[HSE06] wurtzite AlN (P63mc), C on N's site next to Ca on Al's site, charge -1, spin 1/2, about C3v symmetry, nucleus: N with 4 Al at 1.87 to 1.90 Å, 2.86 Å from the atom with the most spin, mean of 3 alike: principal ¹⁴N hyperfine value (smallest in size) = 6.18 MHz, principal ¹⁴N hyperfine value (middle in size) = 6.25 MHz, principal ¹⁴N hyperfine value (largest in size) = 13.2 MHz, core-polarization part of the isotropic ¹⁴N hyperfine coupling = -2.10 MHz
[HSE06] wurtzite GaN (P63mc), Li on Ga's site next to P on N's site, charge +1, spin 1/2, about C1 symmetry, nucleus: N with 1 P at 1.75 Å, 2 Ga at 1.99 to 2.00 Å and 1 Li at 2.00 Å, 1.75 Å from the atom with the most spin (remark: this charge is never the stable one): principal ¹⁴N hyperfine value (smallest in size) = -1.28 MHz, principal ¹⁴N hyperfine value (middle in size) = -1.72 MHz, principal ¹⁴N hyperfine value (largest in size) = 9.37 MHz, core-polarization part of the isotropic ¹⁴N hyperfine coupling = -3.13 MHz